{"compound": "IrAuSn4", "space_group": "P4/mmm", "method": "DFT-r2SCAN", "electrons per atom (filled shells, Ir 5d)": 8.2, "band centre from the Fermi level (filled shells, Ir 5d) [eV]": -3.03, "electrons per atom (filled shells, Au 5d)": 9.6, "band centre from the Fermi level (filled shells, Au 5d) [eV]": -5.67, "electrons per atom (filled shells, Sn 5s)": 1.5, "band centre from the Fermi level (filled shells, Sn 5s) [eV]": -7.63}
{"compound": "Ag6CuF8", "space_group": "C2/m", "method": "r²SCAN+U", "electrons per atom (filled shells, Ag 4d)": 9.9, "band centre from the valence band top (filled shells, Ag 4d) [eV]": -1.25, "electrons per atom (filled shells, Cu 3d)": 9.1, "band centre from the valence band top (filled shells, Cu 3d) [eV]": -3.77, "electrons per atom (filled shells, F 2p)": 5.7, "band centre from the valence band top (filled shells, F 2p) [eV]": -3.73}
{"compound": "Ba2CaOsO6", "space_group": "Fm-3m", "method": "DFT-r2SCAN", "electrons per atom (filled shells, Ba 5p)": 5.9, "band centre from the Fermi level (filled shells, Ba 5p) [eV]": -12.27, "electrons per atom (filled shells, Os 5d)": 5.0, "band centre from the Fermi level (filled shells, Os 5d) [eV]": -5.43, "electrons per atom (filled shells, O 2p)": 5.1, "band centre from the Fermi level (filled shells, O 2p) [eV]": -3.43}
{"compound": "La6NiPt2", "space_group": "P21/c", "method": "DFT-r2SCAN", "electrons per atom (filled shells, La 5d)": 2.2, "band centre from the Fermi level (filled shells, La 5d) [eV]": -1.69, "electrons per atom (filled shells, La 4f)": 0.1, "band centre from the Fermi level (filled shells, La 4f) [eV]": -1.88, "electrons per atom (filled shells, Ni 3d)": 8.8, "band centre from the Fermi level (filled shells, Ni 3d) [eV]": -2.41}
{"compound": "K2SiSeS2", "space_group": "C2/m", "method": "r²SCAN+rVV10", "electrons per atom (filled shells, K 3p)": 6.0, "band centre from the valence band top (filled shells, K 3p) [eV]": -13.06, "electrons per atom (filled shells, Si 3p)": 2.2, "electrons per atom (filled shells, Se 4p)": 4.9, "band centre from the valence band top (filled shells, Se 4p) [eV]": -1.18, "electrons per atom (filled shells, S 3p)": 4.9}
{"compound": "LiSm2FeO6", "space_group": "R-3", "method": "r²SCAN+U", "electrons per atom (filled shells, Sm 5d)": 1.2, "band centre from the valence band top (filled shells, Sm 5d) [eV]": -2.70, "electrons per atom (filled shells, Fe 3d)": 5.6, "band centre from the valence band top (filled shells, Fe 3d) [eV]": -5.49, "electrons per atom (filled shells, O 2p)": 4.9, "band centre from the valence band top (filled shells, O 2p) [eV]": -2.22}
{"compound": "C6H8FNO2", "space_group": "P212121", "method": "r²SCAN+rVV10", "electrons per atom (filled shells, C 2p)": 2.6, "band centre from the valence band top (filled shells, C 2p) [eV]": -5.34, "electrons per atom (filled shells, H 1s)": 0.7, "band centre from the valence band top (filled shells, H 1s) [eV]": -5.73, "electrons per atom (filled shells, O 2p)": 4.5, "band centre from the valence band top (filled shells, O 2p) [eV]": -3.61}
{"compound": "LaMgGe2", "space_group": "I41/amd", "method": "DFT-r2SCAN", "electrons per atom (filled shells, Ge 4p)": 3.1, "band centre from the Fermi level (filled shells, Ge 4p) [eV]": -3.16}
{"compound": "LaRhIn", "space_group": "P21/m", "method": "DFT-r2SCAN", "electrons per atom (filled shells, In 5s)": 1.1, "band centre from the Fermi level (filled shells, In 5s) [eV]": -5.83, "electrons per atom (filled shells, In 5p)": 1.9, "band centre from the Fermi level (filled shells, In 5p) [eV]": -2.43}
{"compound": "Pd3AgSb8", "space_group": "R-3", "method": "DFT-r2SCAN", "electrons per atom (filled shells, Pd 4d)": 9.2, "band centre from the Fermi level (filled shells, Pd 4d) [eV]": -3.90, "electrons per atom (filled shells, Ag 4d)": 9.7, "band centre from the Fermi level (filled shells, Ag 4d) [eV]": -5.57, "electrons per atom (filled shells, Sb 5s)": 1.7, "band centre from the Fermi level (filled shells, Sb 5s) [eV]": -9.32}
{"compound": "V2Pd8Ag", "space_group": "C2/m", "method": "DFT-r2SCAN", "electrons per atom (filled shells, V 3d)": 3.6, "band centre from the Fermi level (filled shells, V 3d) [eV]": -2.12, "electrons per atom (filled shells, Pd 4d)": 9.3, "band centre from the Fermi level (filled shells, Pd 4d) [eV]": -2.95, "electrons per atom (filled shells, Ag 4d)": 9.8, "band centre from the Fermi level (filled shells, Ag 4d) [eV]": -4.49}
{"compound": "Mg2CoGa8", "space_group": "P4/mmm", "method": "DFT-r2SCAN", "electrons per atom (filled shells, Co 3d)": 8.0, "band centre from the Fermi level (filled shells, Co 3d) [eV]": -1.77, "electrons per atom (filled shells, Ga 4s)": 1.2, "band centre from the Fermi level (filled shells, Ga 4s) [eV]": -6.19, "electrons per atom (filled shells, Ga 4p)": 2.2, "band centre from the Fermi level (filled shells, Ga 4p) [eV]": -4.03}
{"compound": "AuBe5", "space_group": "F-43m", "method": "DFT-r2SCAN", "electrons per atom (filled shells, Au 5d)": 9.3, "band centre from the Fermi level (filled shells, Au 5d) [eV]": -7.05}
{"compound": "Ba4N12Te", "space_group": "R-3", "method": "DFT-r2SCAN", "electrons per atom (filled shells, Te 5p)": 5.3, "band centre from the Fermi level (filled shells, Te 5p) [eV]": -2.35}
{"compound": "V2Co3Pt4", "space_group": "C2/m", "method": "DFT-r2SCAN", "electrons per atom (filled shells, V 3d)": 3.9, "band centre from the Fermi level (filled shells, V 3d) [eV]": -2.34, "electrons per atom (filled shells, Co 3d)": 7.7, "band centre from the Fermi level (filled shells, Co 3d) [eV]": -2.68, "electrons per atom (filled shells, Pt 5d)": 8.9, "band centre from the Fermi level (filled shells, Pt 5d) [eV]": -4.22}
{"compound": "RbCO2N5", "space_group": "Cc", "method": "DFT-r2SCAN", "electrons per atom (filled shells, N 2p)": 3.0, "band centre from the valence band top (filled shells, N 2p) [eV]": -3.26}
{"compound": "Ti6CuGa", "space_group": "P4/mmm", "method": "DFT-r2SCAN", "electrons per atom (filled shells, Ga 4p)": 2.8, "band centre from the Fermi level (filled shells, Ga 4p) [eV]": -2.49}
{"compound": "TlMgF5", "space_group": "C2/c", "method": "DFT-r2SCAN", "electrons per atom (filled shells, Tl 6s)": 0.6, "band centre from the valence band top (filled shells, Tl 6s) [eV]": -4.39, "electrons per atom (filled shells, Tl 6p)": 0.5, "band centre from the valence band top (filled shells, Tl 6p) [eV]": -2.17, "electrons per atom (filled shells, F 2p)": 5.7, "band centre from the valence band top (filled shells, F 2p) [eV]": -1.21}
{"compound": "CaPtAs", "space_group": "P-6m2", "method": "DFT-r2SCAN", "electrons per atom (filled shells, Pt 5d)": 9.2, "band centre from the Fermi level (filled shells, Pt 5d) [eV]": -3.27, "electrons per atom (filled shells, As 4s)": 1.7, "band centre from the Fermi level (filled shells, As 4s) [eV]": -11.49, "electrons per atom (filled shells, As 4p)": 4.1, "band centre from the Fermi level (filled shells, As 4p) [eV]": -3.43}
{"compound": "K4Ag3O6", "space_group": "C2/m", "method": "DFT-r2SCAN", "electrons per atom (filled shells, K 3p)": 5.9, "band centre from the valence band top (filled shells, K 3p) [eV]": -13.54, "electrons per atom (filled shells, Ag 4d)": 9.2, "band centre from the valence band top (filled shells, Ag 4d) [eV]": -5.11, "electrons per atom (filled shells, O 2p)": 5.0, "band centre from the valence band top (filled shells, O 2p) [eV]": -3.02}
{"compound": "LaRh2IrB", "space_group": "P4/mmm", "method": "DFT-r2SCAN", "electrons per atom (filled shells, Ir 5d)": 7.9, "band centre from the Fermi level (filled shells, Ir 5d) [eV]": -2.67, "electrons per atom (filled shells, B 2p)": 2.5, "band centre from the Fermi level (filled shells, B 2p) [eV]": -4.43}
{"compound": "KBi(IO3)3(OH)", "space_group": "P-1", "method": "DFT-r2SCAN", "electrons per atom (filled shells, H 1s)": 0.3, "band centre from the valence band top (filled shells, H 1s) [eV]": -5.22, "electrons per atom (filled shells, I 5p)": 2.3, "band centre from the valence band top (filled shells, I 5p) [eV]": -5.16, "electrons per atom (filled shells, O 2p)": 5.0, "band centre from the valence band top (filled shells, O 2p) [eV]": -2.46}
{"compound": "TiH2Se2", "space_group": "C2/m", "method": "r²SCAN+rVV10", "electrons per atom (filled shells, Ti 3d)": 2.7, "band centre from the Fermi level (filled shells, Ti 3d) [eV]": -3.06, "electrons per atom (filled shells, H 1s)": 1.0, "band centre from the Fermi level (filled shells, H 1s) [eV]": -5.54, "electrons per atom (filled shells, Se 4p)": 4.5, "band centre from the Fermi level (filled shells, Se 4p) [eV]": -2.97}
{"compound": "Sc3Zr3RhTe2", "space_group": "P-62m", "method": "DFT-r2SCAN", "electrons per atom (filled shells, Te 5s)": 1.7, "band centre from the Fermi level (filled shells, Te 5s) [eV]": -12.75, "electrons per atom (filled shells, Te 5p)": 4.4, "band centre from the Fermi level (filled shells, Te 5p) [eV]": -4.63}